| formula | symmetry | case | theory | result |
|---|---|---|---|---|
| LiZr3TaN6 | C2, No. 5 | (11-1) face | DFT (PBEsol) | surface energy 1.1 J/m² |
| Mg2VN2F | P6_3/mmc, No. 194 | - | DFT (r2SCAN) | highest magnetic moment on any atom 0.54 μB; volume magnetization μ_0M 0.00 T; energy advantage of parallel spin alignment over the best alternative arrangement -4 meV per magnetic atom |